PET-OMat-S (machine-learned potential) predicts that RuNbN in P4/nmm, no. 129 has a K0 of 274 GPa.

PET-OMAD-S+D3(BJ) (machine-learned potential) gives Cd₂PbRb₂Se₄ in C2/m, no. 12 a K0 of 30 GPa.

MACE-MPA-0 (machine-learned potential) gives FeNi5 in Cmmm a K0 of 205 GPa.

DFT (r2SCAN) predicts that Ga₂BaSe₄ in Cccm, no. 66 has a K0 of 29 GPa.

DFT (PBEsol) gives MgRh2 in P63/mmc a K0 of 172 GPa.

DFT (PBEsol) gives CoZr₃Ge₂ in Pnma, no. 62 a K0 of 138 GPa.

rVV10 gives FeNiTe in P-3m1 a K0 of 55 GPa.

DFT (PBEsol) predicts that AlIn₂BSb₄ in Cm, no. 8 has a K0 of 52 GPa.

DFT (r2SCAN) predicts that 3R-InAgO₂ has a K0 of 127 GPa.

DFT (PBEsol) predicts that Zn₁₀PdNi in Imm2, no. 44 has a K0 of 120 GPa.

DFT (PBEsol) predicts that Al₄Cr₃ in I4/mmm, no. 139 has a K0 of 149 GPa.

MACE-MPA-0 (machine-learned potential) predicts that BiGaTi₃Zr₃Sb in P-6, no. 174 has a K0 of 117 GPa.

hybrid DFT (HSE06) predicts that GaMgPd₄Y₆ in I4/mmm, no. 139 has a K0 of 71 GPa.

MACE-MPA-0 (machine-learned potential) gives FeMnCaSi₂ in I-4m2, no. 119 a K0 of 93 GPa.

SevenNet-0 (machine-learned potential) predicts that Y3NiGa3Sn2 in P-62m has a K0 of 63 GPa.

rVV10 gives Hf2SnS6 in P-31m a K0 of 37 GPa.